At the PBEsol ΔSCF on r2SCAN geometries level, Ti on Al's site next to Zr on Al's site in wurtzite AlN (space group P63mc) (charge -2, atom: N with 2 Al at 1.78 Å, 1 Zr at 2.09 Å and 1 Ti at 2.10 Å, 2.1 Å from the defect) (remark: such values missed their lab check; less sure, as charge may have moved towards the hole) shows a N 1s binding energy shift with respect to the pristine bulk of -2.15 eV.